At the rev-vdW-DF2 level, an isolated sheet of TiHfSe$_{4}$ [C2/m, monoclinic] (1 layer thick) shows an electronic DOS in a window of about ±0.2 eV centered on the Fermi energy of 0.216 states/eV per atom.

At the optPBE-vdW level, NiRh$_{3}$(100) [I4/mmm, tetragonal] (5.6 Å thick) shows an electronic DOS in a window of about ±0.2 eV centered on the Fermi energy of 1.730 states/eV per atom, a spin polarization near the Fermi level of 0.75 % and a largest single-site spin moment (m$_{max}$) of 0.368 μB.

At the r2SCAN level, GaAuCa$_{2}$ [P4/mmm, tetragonal] shows an electronic DOS in a window of about ±0.2 eV centered on the Fermi energy of 0.530 states/eV per atom, a Voigt–Reuss–Hill shear modulus of 24.30 GPa, a modulus of elasticity (Hill average) of 62.32 GPa, a c$_{11}$ of 72.33 GPa, a c$_{12}$ of 34.33 GPa and a c$_{13}$ of 39.46 GPa.

At the N12 level, GaIn$_{6}$Mg$_{5}$(001) [Immm, orthorhombic] (13.5 Å thick) (remark: doubtful) shows an electronic DOS in a window of about ±0.2 eV centered on the Fermi energy of 0.442 states/eV per atom.

At the SCAN+rVV10 level, Rh$_{3}$Zr$_{2}$Hf [Immm, orthorhombic] shows an electronic DOS in a window of about ±0.2 eV centered on the Fermi energy of 0.423 states/eV per atom.

According to SG4, the (100) surface of CaCu2O3 [Pmmn] (6.1 Å film) has an electronic DOS in a window of about ±0.2 eV centered on the Fermi energy of 0.737 states/eV per atom.

According to PBEsol, the (001) surface of MgRuO4 [P21/c] (7.5 Å film) has an electronic DOS in a window of about ±0.2 eV centered on the Fermi energy of 0.850 states/eV per atom.

According to PBEsol, AuScY$_{2}$(010) [Imm2, orthorhombic] (7.6 Å thick) has an electronic DOS in a window of about ±0.2 eV centered on the Fermi energy of 1.713 states/eV per atom.

At the HSE06 level, Cu$_{6}$NiPt [C2/m, monoclinic] shows an electronic DOS in a window of about ±0.2 eV centered on the Fermi energy of 0.253 states/eV per atom.

At the HSEsol level, Y2AgSe [Cmcm] shows an electronic DOS in a window of about ±0.2 eV centered on the Fermi energy of 0.431 states/eV per atom.

At the r2SCAN level, the (10-10) surface of Ti3Ru2Sn3 [P-62m] (18.8 Å film) shows an electronic DOS in a window of about ±0.2 eV centered on the Fermi energy of 0.573 states/eV per atom.

According to r2SCAN, CuAg$_{4}$(110) [Pmmm, orthorhombic] (6.8 Å thick) (remark: doubtful) has an electronic DOS in a window of about ±0.2 eV centered on the Fermi energy of 0.340 states/eV per atom.

According to HSE12, the (10-11) surface of Fe3Ga2 [R-3m] (10.1 Å film) has an electronic DOS in a window of about ±0.2 eV centered on the Fermi energy of 0.213 states/eV per atom, a spin polarization near the Fermi level of -2.10 % and a largest single-site spin moment (m$_{max}$) of 3.272 μB.

According to HSE06, a (100) film of SrMnSi (about 10 Å thick (on the ordered crystal's own axes)) has an electronic DOS in a window of about ±0.2 eV centered on the Fermi energy of 0.323 states/eV per atom, a spin polarization near the Fermi level of -2.02 % and a largest single-site spin moment (m$_{max}$) of 3.522 μB.

According to HSE06, NiTeS$_{2}$(11$\bar{2}$0) [R$\bar{3}$m, rhombohedral] (5.1 Å thick) has an electronic DOS in a window of about ±0.2 eV centered on the Fermi energy of 0.358 states/eV per atom.

At the BLYP level, Rh$_{5}$Y$_{4}$Sr(110) [P4/mmm, tetragonal] (9.6 Å thick) (remark: doubtful) shows an electronic DOS in a window of about ±0.2 eV centered on the Fermi energy of 0.642 states/eV per atom.